PBE0-D3(BJ)/SMD//B3LYP-D4 with no outer waters and a literature proton hydration energy run on loss of H⁺ and H2O from [Sb(OH)(H2O)4]²⁺ to give [Sb(OH)2(H2O)2]⁺ in aqueous solution (remark: the same calculation in ωB97M-V/SMD missed its lab check; the method's mean absolute error on like measurements is 4.1 log units) finished: −log₁₀ Ka (T = 25 °C) = -7.3
r2SCAN + Boltzmann transport with electron-phonon scattering run on cubic perovskite ScRh3B (remark: this method missed its lab check) finished: ρph(295 K) = 27.4 μΩ-cm, phonon-limited electron mean free path at 295 K, calculated as ρλ divided by the phonon-limited resistivity = 4.51 nm
r2SCAN+rVV10 run on substrate-free ultrathin HfO2 film (polar orthorhombic Pmn21 parent phase, (110) orientation, 5 cation layers), indexing cell: 3.4 × 5.1 × 3.8 Å, surface substitution: O → 2 F, count on each face: 2 per 47 Å² cell (remark: not checked against measurements) finished: average bond length d_avg of surface O coordinated to 4 metal atoms = 2.19 Å, average Bader charge of 4-fold coordinated surface O = -1.34 e
HSE06 (relaxed in HSE06) run on interstitial F in non-crystalline In-Ga oxide of metal ratio In:Ga = 3:1, fluoride site in the -1 state, F–cation distances 2.02 Å (Ga), 2.40 Å (In), 2.43 Å (In), EF at the CB edge, vs. ½F2 (remark: a learned potential made the glass; not checked against measurements; one site in one model) finished: defect formation energy E^f[X^q] for q = -1 = -2.47 eV
collision-limit rate theory on r2SCAN-D4//ωB97X-D3(BJ) run on vapor-phase conversion of TiI4 and AlCl3 into TiClI3 and AlCl2I by exchange of ligands (remark: not checked against measurements; no saddle was found, and the real rate may be far lower) finished: decadic logarithm of an upper limit on the reaction rate constant in cm³ per molecule per second at 100 °C in the high-pressure limit = -9.7, decadic logarithm of an upper limit on the reaction rate constant in cm³ per molecule per second at 200 °C in the high-pressure limit = -9.7, decadic logarithm of an upper limit on the reaction rate constant in cm³ per molecule per second at 300 °C in the high-pressure limit = -9.6, decadic logarithm of an upper limit on the reaction rate constant in cm³ per molecule per second at 400 °C in the high-pressure limit = -9.6
rev-vdW-DF2//r2SCAN+rVV10 run on bare Ru(0001) slab, reaction HfCp(NMe2)3 → Hf(C5H5)(NMe2)2* + NMe2* (HfCp(NMe2)3 = (cyclopentadienyl)tris(dimethylamido)hafnium) at a full inhibitor layer of acetylacetone (enol) (bound by Hacac → C5H7O2* + ½ H2; 2.5 per nm²), less one molecule per cell,, lateral cell area: 1.57 nm² (remark: not checked against measurements) finished: ΔEr for forming the adsorbed products from the non-interacting reactants = 0.31 eV
r2SCAN + a Boltzmann size-effect model run on Cu2TiAl [Fm-3m], monocrystalline with (110) top facet, current flow in the plane of that facet and normal to [1-10], zero surface specularity (remark: not checked against measurements; its bulk resistivity comes from a calculation that missed its lab check) finished: resistivity of a 5 nm wide square wire at 295 K = 29.7 μΩ-cm, resistivity of a 10 nm wide square wire at 295 K = 23.0 μΩ-cm, resistivity of a 20 nm wide square wire at 295 K = 19.3 μΩ-cm
transition-state theory on HSE06-D3(BJ)//r2SCAN+rVV10 run on H-terminated Si(001)-(2×1) with a subsurface Ge neighbour (one atom, just below the reaction site), reaction Si2H6(g) + H* → SiH3* + SiH4(g) (exchange with a surface group; the molecule's Si atom gives one of its own H atoms to the leaving group, and takes the surface's) at a surface Si atom, 2.36 nm² slab cell (remark: not checked against measurements) finished: log10 k_ads→TS (k in s⁻¹) at 800 °C = 4.0, log10 k_ads→TS (k in s⁻¹) at 1000 °C = 5.4
r2SCAN+rVV10//rev-vdW-DF2 run on reaction MoH2Cp2* → MoH2(cyclo[CCHCHCHCH])(Cp)* + H* on Mo/N-terminated β-Mo2N(001) (remark: the same calculation in rev-vdW-DF2 missed its lab check; it probably has a faster way to split) finished: forward barrier Ea,fwd, referenced to the adsorbed reactant = 0.53 eV, transition-state energy referenced to the vapour-phase reactant = -3.72 eV
r2SCAN meta-GGA run on antipolar orthorhombic (Pbca) ZrO2 with Mg on 3.12% of the cation sites and compensating vacancies on 1.56% of the O sites, clamped to the polar phase's (001) plane at -2% biaxial strain, in its own lowest orientation, one quasi-random Zr31MgO63 cell (remark: not checked against measurements) finished: shortest cell edge in the pseudocubic setting = 4.969 Å, intermediate pseudocubic lattice constant = 5.171 Å, long-axis lattice parameter of the pseudocubic cell = 5.272 Å
rev-vdW-DF2 run on bare Cu(100), ordered monolayer of the carboxylic acid C9H18O2 (R-COOH → RCOO* + ½ H2, R = octyl), 5.26 molecules per nm², 2 per cell finished: number of gauche defects in the chains = 0 per cell, average number of bonds between adsorbate and surface, Nb = 2 per molecule, mean bond length between adsorbate O and surface Cu = 1.96 Å
scalar-relativistic r2SCAN run on neutral Se atom interacting with a neutral Ba atom in vacuum, for the lowest-energy unrestricted determinant found finished: ⟨S²⟩ at 1.3 Å = 2.00, ⟨S²⟩ at 1.4 Å = 2.00, ⟨S²⟩ at 1.5 Å = 0.00, ⟨S²⟩ at 1.6 Å = 0.36, ⟨S²⟩ at 1.8 Å = 0.00, ⟨S²⟩ at 2 Å = 0.00
HSE06 hybrid DFT run on regular Si-Si bond with added H near the interface of nitrided SiO2 on Si(001), 1.2 Å from interface 1 on the Si side (remark: one site in one model; not checked against measurements) finished: passivation energy E_pass vs. molecular H2 (EF = Ev + Eg/2 of Si, exothermic if negative) = 0.54 eV
r2SCAN meta-GGA run on NaCl (sodium chloride) [Fm-3m], decohesion between adjacent (211) planes, cleaved between atomic layers 1.14 Å apart, each surface terminated by both Na and Cl (remark: not checked against measurements) finished: ideal work of separation to form two surfaces relaxed with (1×1) periodicity = 1.084 J/m^2, rigid decohesion energy (sum over both surfaces, no relaxation) = 1.536 J/m^2, maximum traction under rigid separation = 6.20 GPa, opening displacement at peak traction = 0.8 Å, rigid separation energy per cut bond = 0.46 eV
ωB97X-D3(BJ) run on gaseous Ta(NEt)I3⁻, doublet, anion of: (ethylimido)triiodotantalum finished: min. Hirshfeld spin on one I atom = 0.03, maximum Hirshfeld spin population ρs(I) = 0.10
r2SCAN meta-GGA run on H interstitial in low-density amorphous InGaZnO4 (5.53 g/cm³), 168-atom supercell, sample 1, EF at the CBM, referenced to ½H2 (remark: a learned potential made the glass; not checked against measurements) finished: formation energy at the most stable site in charge state +1 = -0.99 eV, formation energy E_f at the most favorable site for charge -1, with the -1 state restricted to the hydride = 0.86 eV
rev-vdW-DF2 run on I transfer from Al(Me-amd)I* to the Al/Co-terminated CoAl(110) surface to give Al(Me-amd)* and I*, Me-amd: N,N'-dimethylacetamidinate (remark: this method puts whole depositions too far uphill; a bond is so stretched that an adsorbate may be little more than its pieces) finished: energy change of the surface reaction, each species adsorbed on its own = -0.03 eV
r2SCAN+rVV10 run on pristine InP(110) after adsorption of 6.1 HF/nm², lateral cell area of 1.47 nm² finished: average Bader charge, before surface modification, on surface In atoms that receive 2 added F = 0.87 e, average Bader charge on surface In atoms with 2 added F, after surface modification = 1.40 e, ⟨d(In–P)⟩ of the intact back bonds before modification for surface In bonded to 2 of the added F atoms = 2.512 Å, mean d(In–P) of intact back bonds, post-modification, surface In with 2 added F = 2.581 Å
r2SCAN+rVV10 run on wurtzite AlN with Ca on 16.7% of the cation sites and Si on 16.7% of the cation sites, (0001) film at +3% biaxial strain, one quasi-random Al32Ca8Si8N48 cell finished: effective coordination number (ECN) of Al = 3.8, average bond length of Al = 1.917 Å, effective coordination number (ECN) of Ca = 4.2, average bond length of Ca = 2.290 Å, effective coordination number (ECN) of Si = 3.8, average bond length of Si = 1.789 Å
ωB97M-V//ωB97X-D3(BJ) run on gaseous ZrClBr2, name: dibromochlorozirconium (remark: a ground state's spin is unsure) finished: ΔE_relax (anion, neutral geometry → anion geometry) = -0.12 eV
transition-state theory on optB88-vdW//r2SCAN+rVV10 run on bare Mo(110) slab, reaction Mo(NtBu)2(NMe2)2 → Mo(NtBu)(NMe2)2* + NtBu* (Mo(NtBu)2(NMe2)2 = bis(tert-butylimido)bis(dimethylamido)molybdenum) at a full inhibitor layer of pyridine (bound by pyridine → C5H4N* + ½ H2; 4.6 per nm²), less one molecule per cell,, 1.54 nm² periodic slab, gas held at 10 Pa (remark: not checked against measurements; from a constrained structure, not a true saddle; its electronic state is in doubt; the final products' energy is unknown; the inhibitors move aside, over an unknown barrier; with estimated vibrations) finished: log10 of the site-normalised net rate (s⁻¹) at 150 °C, parallel reactions not considered = -52.7, log10 of the site-normalised net rate (s⁻¹) at 250 °C, parallel reactions not considered = -43.8, log10 of the site-normalised net rate (s⁻¹) at 350 °C, parallel reactions not considered = -37.8
DFT (PBEsol) run on Al-site Cl at the symmetric tilt grain boundary with (112) boundary plane and [1-10] tilt axis in θ-CuAl2, areal solute density 1/0.83 nm⁻² (remark: not checked against measurements; the fracture surfaces are metastable) finished: Rice-Wang embrittlement energy per solute atom, signed negative for embrittlers and positive for cohesion enhancers, solute not redistributed after cleavage = -1.95 eV
r2SCAN+rVV10//rev-vdW-DF2 run on reaction 3 Rh(CH2CHCH2)3(g) + 2 Si2H6(g) → Rh3Si4(s) + 9 CH3CHCH2(g) + 3/2 H2(g) (remark: this method missed its lab check, putting depositions too far uphill) finished: reaction energy from total electronic energies = -12.09 eV, Gibbs reaction energy at 200 °C, all gases at 1 bar each = -15.99 eV, Gibbs reaction energy at 300 °C, all gases at 1 bar each = -16.88 eV, Gibbs reaction energy at 400 °C, all gases at 1 bar each = -17.75 eV
RPBE run on Co at the Rh(111)/β-Si3N4(0001) coincidence interface, solute coverage 1 atom per 1.56 nm², 25:3 coincidence cell, 30° rotation, Si3N4 strained 2% and 2% (remark: not checked against measurements; an idealized interface, with no sites tried inside the Si3N4) finished: ΔE_seg for the most stable segregation site, bulk Rh substitutional reference (negative = attractive) = -0.22 eV